| formula | symmetry | system | theory | remark | result |
|---|---|---|---|---|---|
| Ti | No. 194 | Ga_Ti at the prismatic ⟨a⟩ edge dislocation, b = 1/3⟨11-20⟩, ξ ∥ [0001], gliding on (1-100), periodic images of the defect 9.2 Å apart along the line | DFT-PBEsol | - | nearest-neighbor distance of Ga at the dislocation core 2.59 Å; net charge of Ga at the dislocation core from Löwdin population analysis -1.13 e; distance from the dislocation core center to the most stable site 1.3 Å; ΔV/V (Voronoi) of its most favorable site in the clean core -4.4 % |
| interstitial Ga in PSG, P/Si = 0.125 | - | q = +2, ensemble mean over amorphous models, lowest-energy site in each | DFT-r2SCAN | this method missed its lab check; the glass is a bond-switching model | d_min(Ga–X), X = any neighbouring atom 1.92 Å |
| Mo | No. 229 | gallium replacing molybdenum at the pure edge (1/2)⟨111⟩ dislocation, Burgers vector b = 1/2⟨111⟩, ξ = ⟨112⟩, glide on (110), linear defect density of 1 per 7.7 Å | DFT-PBEsol | - | nearest-neighbor distance of Ga in the bulk 2.74 Å; Löwdin charge of Ga in the bulk -0.83 e |
| Si | No. 227 | Ga substituting for Si at the Lomer dislocation, Burgers vector 1/2⟨110⟩, line along ⟨110⟩, glide plane (001), core structure: 5/7 ring, one defect per 15.4 Å of line | DFT-r2SCAN | the crystal between the cell's cores is strongly sheared | dNN(Ga) at the dislocation core, q = -1 2.45 Å; Löwdin atomic charge of Ga at the dislocation core (defect charge state -1) -0.20 e; core-centre distance of the minimum-energy site, charge -1 3.1 Å; ΔV/V (Voronoi) of its most favorable site in the clean core (q = -1) 20.7 % |
| InP | No. 216 | Ga replacing P at a full screw dislocation, Burgers vector 1/2⟨110⟩, line along ⟨110⟩, core structure: glide set, reconstructed with a double period, one defect per 16.7 Å of line | DFT-r2SCAN | - | dNN(Ga) at the dislocation core, q = 0 2.36 Å; Löwdin atomic charge of Ga at the dislocation core (defect charge state 0) -0.03 e; core-centre distance of the minimum-energy site, charge 0 0.6 Å; ΔV/V (Voronoi) of its most favorable site in the clean core (q = 0) -3.9 % |
| an extra Ga atom in amorphous Si4O5N2 | - | charge +3, mean over cells' lowest sites | DFT-r2SCAN | this method missed its lab check; a learned potential made the glass | d_min(Ga–X), X = any neighbouring atom 1.81 Å |
| SiC | No. 186 | gallium on the silicon sublattice at the Si core of a basal 90° Shockley partial, 4H polytype, Burgers vector 1/3⟨1-100⟩, line along ⟨11-20⟩, glide plane (0001), core structure: glide set, with the double-period reconstruction, one defect per 12.3 Å of line | DFT-r2SCAN | - | shortest interatomic distance from Ga in the bulk crystal (charge state -1) 2 Å; Löwdin charge of Ga in the bulk, charge state -1 0.53 e |
| an extra Ga atom in amorphous SiO2 | - | charge +2, mean over cells' lowest sites | DFT-r2SCAN | this method missed its lab check; a learned potential made the glass | d_min(Ga–X), X = any neighbouring atom 1.89 Å |
| an extra Ga atom in organosilicate glass (SiCOH) with two methyl groups to three Si | - | charge +2, mean over cells' lowest sites | DFT-r2SCAN | this method missed its lab check; the glass is a bond-switching model | d_min(Ga–X), X = any neighbouring atom 2.02 Å |
| W | No. 229 | gallium replacing tungsten at the pure edge (1/2)⟨111⟩ dislocation, Burgers vector b = 1/2⟨111⟩, ξ = ⟨112⟩, glide on (110), linear defect density of 1 per 7.7 Å | DFT-PBEsol | - | nearest-neighbor distance of Ga in the bulk 2.76 Å; Löwdin charge of Ga in the bulk -0.80 e |
| GaAs | No. 216 | Ga replacing As at a full screw dislocation, Burgers vector 1/2⟨110⟩, line along ⟨110⟩, core structure: glide set, reconstructed with a double period, one defect per 16.0 Å of line | DFT-r2SCAN | - | shortest interatomic distance from Ga in the bulk crystal (charge state -1) 2.38 Å; Löwdin charge of Ga in the bulk, charge state -1 -0.25 e; local magnetic moment of Ga in the bulk host, charge state -1 (Hirshfeld partitioning) 0.20 Bohr magnetons |
| interstitial Ga in a-SiCN:H with 21 at.% H | - | q = +3, ensemble mean over amorphous models, lowest-energy site in each | DFT-r2SCAN | this method missed its lab check; the glass is a bond-switching model; the guest binds to a flaw of the glass in some cells | d_min(Ga–X), X = any neighbouring atom 1.80 Å |
| an extra Ga atom in organosilicate glass (SiCOH) with one methyl group to three Si | - | charge +1, mean over cells' lowest sites | DFT-r2SCAN | this method missed its lab check; the glass is a bond-switching model | d_min(Ga–X), X = any neighbouring atom 2.28 Å |
| Ge | No. 227 | gallium replacing germanium at the Shockley partial of 30° character, Burgers vector 1/6⟨112⟩, line along ⟨110⟩, glide plane (111), core structure: glide set, with its core atoms paired along the line, one defect per 16.1 Å of line | DFT-r2SCAN | - | shortest interatomic distance from Ga in the bulk crystal (charge state -1) 2.43 Å; Löwdin charge of Ga in the bulk, charge state -1 -0.12 e |
| AlN | No. 186 | gallium on the aluminum sublattice at a threading edge dislocation with b = 1/3⟨11-20⟩, Burgers vector 1/3⟨11-20⟩, line along [0001], glide plane (1-100), core structure: 4 ring, one defect per 10.0 Å of line | DFT-r2SCAN | - | shortest interatomic distance from Ga in the bulk crystal (charge state 0) 1.94 Å; Löwdin charge of Ga in the bulk, charge state 0 0.85 e; V_rel in bulk (charge state 0) 1.9 Å³ |
| added Ga atom in a-Si3N4 | - | q = +3, ensemble mean over amorphous models, lowest-energy site in each | DFT-r2SCAN | this method missed its lab check; a learned potential made the glass; the guest binds to a flaw of the glass in some cells | d_min(Ga–X), X = any neighbouring atom 1.88 Å |